Computed values

Calculations on PbSnSb$_{2}$O$_{4}$ICl [Cm, No. 8] (2 + 2 superlattice) with DFT-PBEsol yield an orientationally averaged effective hole mass (harmonic average) of 1.358 m0, an isotropic shear modulus μ (Hill approximation) of 23.03 GPa, an aggregate Young's modulus Y (VRH) of 58.33 GPa, a Voigt-Reuss-Hill Poisson ratio ν$_{VRH}$ of 0.267, a polycrystalline P-wave velocity of 3.291 km/s and a S-wave velocity of the polycrystalline material of 1.857 km/s.
With SevenNet-l3i5 (machine-learned potential), we obtain for TiZrHf$_{2}$N$_{2}$ [P2/m, No. 10] (2 + 2 superlattice) an isotropic shear modulus μ (Hill approximation) of 57.91 GPa, an aggregate Young's modulus Y (VRH) of 157.4 GPa, a Voigt-Reuss-Hill Poisson ratio ν$_{VRH}$ of 0.359, a polycrystalline P-wave velocity of 5.247 km/s, a S-wave velocity of the polycrystalline material of 2.460 km/s and a Θ$_{D}$ (elastic) of 333.1 K.
With PBEsol+DMFT, we obtain for W$_{2}$MnMgO$_{8}$ [P2, No. 3] (1 + 1 superlattice) (remark: not the ground state) a highest long-lived on-site d-electron moment in the paramagnetic (PM) phase of 4.796 Bohr magnetons and a maximum instantaneous local moment of a d shell of 4.818 Bohr magnetons.
Calculations on Cd$_{2}$NaKSb$_{2}$ [P$\bar{3}$m1, No. 164] with DFT-PBEsol yield an electronic DOS in a window of about ±0.4 eV centered on the Fermi energy of 0.115 states/eV per atom.
With MACE-MPA-0+D3(BJ) (machine-learned potential), we obtain for wurtzite GaAs an isotropic shear modulus μ (Hill approximation) of 34.67 GPa, an aggregate Young's modulus Y (VRH) of 90.34 GPa, an elastic stiffness coefficient c$_{11}$ of 123.8 GPa, an elastic stiffness coefficient c$_{12}$ of 57.83 GPa, an elastic stiffness coefficient c$_{13}$ of 41.00 GPa and an elastic stiffness coefficient c$_{33}$ of 161.7 GPa. In experiments on GaAs (F-43m), the shear modulus is 46.6 GPa and the Young's modulus is 116 GPa.
With SevenNet-0 (machine-learned potential), we obtain for Fe$_{2}$YLaC$_{4}$ [P1, No. 1] (1 + 1 superlattice) a formation energy of -0.32 eV atom⁻¹.
Calculations on MoTaO4 [P2/m] with r²SCAN+D3(BJ) yield an average volume per atom of 12.9 Å^3/atom.
Calculations on Cu2AlB2 [Cmmm] with PET-OMat-S (machine-learned potential) yield a highest zone-center phonon frequency of the computed cell of 1082 cm-1.
With DFT-r2SCAN, we obtain for Ir$_{2}$VSi$_{3}$ [R3m, No. 160] an electronic DOS in a window of about ±0.4 eV centered on the Fermi energy of 0.363 states/eV per atom.
Calculations on Pt$_{2}$FeW [P4/mmm, No. 123] with PET-OMat-S (machine-learned potential) yield a formation energy of -0.21 eV atom⁻¹.
Calculations on Ni$_{8}$FeCr [P4/m, No. 83] (1 + 1 superlattice) with MEAM (force field) yield an isotropic shear modulus μ (Hill approximation) of 81.83 GPa, an aggregate Young's modulus Y (VRH) of 213.8 GPa, a Voigt-Reuss-Hill Poisson ratio ν$_{VRH}$ of 0.306, a polycrystalline P-wave velocity of 5.832 km/s, a S-wave velocity of the polycrystalline material of 3.083 km/s and a Θ$_{D}$ (elastic) of 459.4 K.
Calculations on ordered ZnS$_{0.5}$Te$_{0.5}$ [I$\bar{4}$2d, No. 122] with Stillinger-Weber (force field) yield an average volume per atom of 24.2 Å^3/atom.
Calculations on TaSe$_{2}$ [R$\bar{3}$m, No. 166] with HSE06+D3(BJ) yield a calculated band gap of 0.00 eV. Measurements on TaSe2 (phase not stated) find a band gap of 0 eV (a metal, no gap).
Calculations on Ni$_{6}$VTa [Pmm2, No. 25] (1 + 1 superlattice) with DFT-r2SCAN yield a mass per unit volume of 10.56 g cm⁻³, an average nearest-neighbor distance ⟨d$_{NN}$⟩ of 2.460 angstrom, an a-axis lattice constant of 4.140 angstrom, a cell length b of 5.013 angstrom, a length of lattice vector c of 4.427 angstrom and an average distance from Ta to its 12 nearest neighbors of 2.557 angstrom.
With DFT-PBEsol, we obtain for Ti$_{2}$CdSi [R$\bar{3}$m, No. 166] an average volume per atom of 18.0 Å^3/atom.
With DFT-HSE06, we obtain for ordered Cr$_{4}$In$_{0.5}$Ga$_{0.5}$ [P4/n, No. 85] (2 + 2 superlattice) a calculated band gap of 0.00 eV.